HSE06 predicts that ilmenite-type lithium metaniobate (+1.5% uniaxial strain along [1-100]) (remark: doubtful) has a direction-averaged hole mass m_h (harmonic mean) of 1.714 m0.
PBEsol gives B-Nb2O5 in C2/c a direction-averaged hole mass m_h (harmonic mean) of 3.524 m0.
r2SCAN gives AgAl₂AsSe₂ in I-4m2 a direction-averaged hole mass m_h (harmonic mean) of 0.401 m0, a modulus of rigidity (Hill average) of 23.63 GPa, an E_Hill of 63.14 GPa, an elastic stiffness c11 of 111.4 GPa and an elastic stiffness c12 of 28.94 GPa.
LDA predicts that NaNCO in Cm (remark: doubtful) has a direction-averaged hole mass m_h (harmonic mean) of 2.476 m0.
r2SCAN gives BeCu₂I₄ in I-42m a direction-averaged hole mass m_h (harmonic mean) of 0.735 m0, a modulus of rigidity (Hill average) of 14.64 GPa, an E_Hill of 37.24 GPa, an elastic stiffness c11 of 38.89 GPa and an elastic stiffness c12 of 16.16 GPa.
mBJ gives B₇NP₆ in I-4m2 (+1.5% biaxial strain in the (001) plane) a direction-averaged hole mass m_h (harmonic mean) of 0.379 m0.
PBEsol gives In₃GaAl₂As₆ in C222 a direction-averaged hole mass m_h (harmonic mean) of 0.072 m0.
rMS-RPBEl gives Y₂SO₆ in I-42m a direction-averaged hole mass m_h (harmonic mean) of 2.711 m0.
HLE16 predicts that K2CdZnF6 in Fm-3m (remark: doubtful) has a direction-averaged hole mass m_h (harmonic mean) of 1.359 m0.
rev-vdW-DF2 predicts that ordered LiMg₀.₅Zn₀.₅N in R3m has a direction-averaged hole mass m_h (harmonic mean) of 0.451 m0.
MS0 gives ordered PbMg₃Se₃.₅S₀.₅ in Cm a direction-averaged hole mass m_h (harmonic mean) of 0.499 m0.
r2SCAN predicts that Ga₆PAs₅ in C2 has a direction-averaged hole mass m_h (harmonic mean) of 0.139 m0.